(2×1) oxygen-covered W(110) surface (½ ML in threefold sites), (cyclopentadienyl)tris(dimethylamido)hafnium adsorbed, 1.13 nm² cell
functional: r²SCAN+rVV10
remark: crowded by its periodic images
shortest distance from the molecule's Hf to the surface's W: 3.27 Å